Computed values

Crystal, Symmetry, System, Method, Calculated band gap [eV]
trigonal S2Se2SnTi, "P3m1, No. 156", at a pressure of 6 GPa, rMS-RPBEl, 0.00